## In3Ag8Sr3 (C2/m), tin incorporated on the indium sublattice (next to 6 Ag and 2 In), site fraction 1/6
DFT (PBEsol) results
mean density of states in a window of roughly ±0.4 eV centred on EF: 0.450 states/eV per atom

## HfTi2Ag2S6 (P-31m), magnesium incorporated on the titanium sublattice, 25% Mg doping
vdW-DF-cx results
mean density of states in a window of roughly ±0.4 eV centred on EF: 0.429 states/eV per atom